Computed values

| compound | space group | case | theory | remark | result |
|---|---|---|---|---|---|
| HfO6SnSr2 | C2/m, No. 12 | fluorine incorporated on the oxygen sublattice (3-fold site), 4.17% F-doped | HSE06+D3(BJ) | doubtful | total spin moment ms of the cell 0.500 μ_B; largest local spin magnetic moment μ_spin 0.072 μ_B |
| Mg8O7N | P4/mmm | far pair | WC | - | total spin moment ms of the cell 2 μ_B; largest local spin magnetic moment μ_spin 0.549 μ_B |
| MoSe4Te4W3 | P3m1, No. 156 | neutral tungsten on the tellurium site (site 2 of 4), calculated in a cell of 36 atoms | optB88-vdW | doubtful | total spin moment ms of the cell 0.002 μ_B |
| tetragonal SrC2 | I4/mmm | Y substituting for Sr, 1 in 8 | r²SCAN | doubtful: the moment doesn't fit the electron count, so bands are partly filled on this k-mesh | total spin moment ms of the cell 0.548 μ_B; largest local spin magnetic moment μ_spin 0.039 μ_B |
| AlGaP2 | R3m, No. 160 | neutral gallium vacancy, calculated in a cell of 28 atoms | LDA | doubtful: the moment doesn't fit the electron count, so bands are partly filled on this k-mesh | total spin moment ms of the cell 1.198 μ_B; largest local spin magnetic moment μ_spin 0.154 μ_B |
| Ge3N8Si3 | C2, No. 5 | neutral nitrogen vacancy (site 1 of 4), calculated in a cell of 28 atoms | PBEsol+D3(BJ) | doubtful: the moment doesn't fit the electron count, so bands are partly filled on this k-mesh | total spin moment ms of the cell 0.845 μ_B; largest local spin magnetic moment μ_spin 0.129 μ_B |
| Al5GaN6 | P31m | C substituting for N (site 3 of 3), 16.7% C | revPBE | - | total spin moment ms of the cell 1 μ_B; largest local spin magnetic moment μ_spin 0.510 μ_B |
| TiSiC2 | P3m1 | Sb substituting for Si (site 1 of 2), 1 in 8 | LDA | - | total spin moment ms of the cell 0.999 μ_B; largest local spin magnetic moment μ_spin 0.128 μ_B |
| HgSeTeZn | R3m, No. 160 | indium incorporated on the zinc sublattice, 1 in every 7 substituted | GGA-PBE | doubtful: the moment doesn't fit the electron count, so bands are partly filled on this k-mesh | total spin moment ms of the cell 0.562 μ_B; largest local spin magnetic moment μ_spin 0.104 μ_B |
| MgS2SeZn2 | P3m1, No. 156 | arsenic incorporated on the selenium sublattice, biaxially strained by +1.5% in the ordered crystal's own (0001) plane, 1 out of 4 | RPBE | doubtful: the moment doesn't fit the electron count, so bands are partly filled on this k-mesh | total spin moment ms of the cell 0.560 μ_B; largest local spin magnetic moment μ_spin 0.267 μ_B |
| zincblende boron phosphide | - | zinc incorporated on the boron sublattice, 1 in every 27 substituted | GGA-PBEsol | doubtful | total spin moment ms of the cell 0.384 μ_B; largest local spin magnetic moment μ_spin 0.036 μ_B |
| CdHgZnS3 | P3m1 | neutral Hg vacancy (site 2 of 2), 36-atom cell | BLYP | doubtful: the moment doesn't fit the electron count, so bands are partly filled on this k-mesh | total spin moment ms of the cell 0.678 μ_B; largest local spin magnetic moment μ_spin 0.104 μ_B |